DFT-HSE06 run on interstitial O atom near the interface of a SiO2 layer on Si(110), E_F at the VBM of Si, vs. O2 molecules, 1.2 Å into the Si from interface 2, bonded to 2 Si (charge 0) and 2 Si (charge -2) (remark: one site in one model; its rebonding leaves an atom further out short of a bond; not checked against measurements) finished: ΔH_f (q = -2) = 1.38 eV
RPBE//rev-vdW-DF2 run on atomic C adsorbed on Ru/Si-terminated CsCl-type RuSi(110) precovered with 6.2 CO per nm², 0.97 nm² of surface per periodic cell (remark: the same calculation in rev-vdW-DF2 missed its lab check on clean surfaces) finished: formation energy referenced to gas-phase CH4 and H2 = 2.72 eV, shift in adsorption energy vs. the clean surface (positive if weaker) = -0.01 eV
rev-vdW-DF2 run on SiH3 adsorbed on a silicon-terminated CoSi2(111) slab precovered with 5.4 cobalt atoms per nm², 1.12 nm² of surface per periodic cell (remark: this method missed its lab check on clean surfaces) finished: formation energy referenced to gas-phase SiH4 and H2 = -2.43 eV, shift in adsorption energy vs. the clean surface (positive if weaker) = -1.55 eV
RPBE//rev-vdW-DF2 run on CH3CHI on PF3/Mo(110) at a precoverage of 3.6 PF3/nm², 1.12 nm² of surface per periodic cell (remark: the same calculation in rev-vdW-DF2 missed its lab check on clean surfaces) finished: ΔE_f (vs. CH4(g), HI(g), H2(g)) = 2.94 eV
optB88-vdW//rev-vdW-DF2 run on C2H5 surface species on a NiAl(100) slab with aluminum termination (remark: the same calculation in rev-vdW-DF2 missed its lab check) finished: formation energy referenced to gas-phase CH4 and H2 = 0.35 eV
HISS run on O interstitial near the amorphous HfO2/amorphous SiO2 interface, 2.1 Å into the amorphous HfO2 from interface 2, bonded to 1 Hf + 1 Si at charge 0, bonded to 2 Hf + 1 Si at charge -2, Fermi level at the VBM of amorphous HfO2, against O2 molecules (remark: one site in one model; its depth differs with its charge; not checked against measurements) finished: ΔH_f (q = -2) = 5.25 eV
r²SCAN+rVV10//rev-vdW-DF2 run on CHOH on CH2CHCH2/Ir(111) at a precoverage of 2.9 CH2CHCH2/nm², 1.03 nm² of surface per periodic cell (remark: the same calculation in rev-vdW-DF2 missed its lab check on clean surfaces) finished: ΔE_f (vs. CH4(g), H2O(g), H2(g)) = 1.27 eV, shift in adsorption energy vs. the clean surface (positive if weaker) = 0.31 eV
r²SCAN+rVV10//rev-vdW-DF2 run on cyclo[C(CH)CCHCHCH]* on ZrSi2(021), Si termination, indexed with c < a < b (remark: the same calculation in rev-vdW-DF2 missed its lab check) finished: formation energy referenced to gas-phase CH4 and H2 = 6.75 eV
DFT-HSE06 run on O_i in a-In-Ga-O (In:Ga = 1:2), site hosting a peroxo group at defect charge 0, each O bound to two Ga (1.91, 1.94 Å for one and 1.99, 2.03 Å for the other), Fermi level at the bottom of the conduction band, with respect to 1/2 O2 (remark: a learned potential made the glass; not checked against measurements, and a related check on crystals missed; one site in one model; includes a lasting rearrangement of the glass) finished: charged-state formation energy (q = -2) = -1.16 eV
r²SCAN+rVV10//rev-vdW-DF2 run on Al(CH3CH(CH2)CH3)3I adsorbed on Al/Cu-terminated η2-CuAl(001) (axes b < c < a) (remark: the same calculation in rev-vdW-DF2 missed its lab check) finished: formation energy ΔE_f with respect to solid aluminum and gaseous CH4, HI and H2 = 5.45 eV
optB88-vdW//rev-vdW-DF2 run on CH3CH adsorbed on the Al/Ru-terminated RuAl(110) surface (remark: the same calculation in rev-vdW-DF2 missed its lab check; some starts fell apart, so it may be short-lived) finished: formation energy referenced to gas-phase CH4 and H2 = 1.24 eV
rev-vdW-DF2 run on SiCl2SiCl3 adsorbed on Si-terminated Mo5Si3(110) (remark: this method missed its lab check) finished: ΔE_f (vs. HCl(g), SiH4(g), H2(g)) = -5.77 eV
DFT-r2SCAN run on Hf on Si's site near the interface of SiO2 on Si0.75Ge0.25(001) strained to Si, 1.4 Å into the amorphous SiO2 from interface 1, at a site bonded to 4 O, Fermi level at the VBM of Si0.75Ge0.25, against hcp Hf and Si (remark: one site in one model; not checked against measurements) finished: ΔH_f (q = 0) = -1.23 eV
RPBE//rev-vdW-DF2 run on NH2 on C2H5/Ru(0001) at a precoverage of 3.9 C2H5/nm², 1.02 nm² of surface per periodic cell (remark: the same calculation in rev-vdW-DF2 missed its lab check on clean surfaces) finished: formation energy referenced to gas-phase NH3 and H2 = 0.05 eV, shift in adsorption energy vs. the clean surface (positive if weaker) = 0.23 eV
optB88-vdW//rev-vdW-DF2 run on Mo(PF3)5 adsorbed on Mo/Si-terminated tetragonal MoSi2(110) (remark: the same calculation in rev-vdW-DF2 missed its lab check) finished: formation energy ΔE_f with respect to solid molybdenum and gaseous HF, PH3 and H2 = -11.41 eV
HSE06+D3(BJ) run on vacant O site near the amorphous Al2O3/monolayer WSe2 interface, in a-Al2O3, 4.3 Å from interface 2, site bonded to 3 Al, E_F at the monolayer WSe2 VBM, referenced to molecular O2 (remark: one site in one model; includes a wider rearrangement of the stack; the defect moves or rebonds away from this site; not converged with the cell's size; a lower structure may be missing; not checked against measurements) finished: ΔH_f (q = +2) = 2.02 eV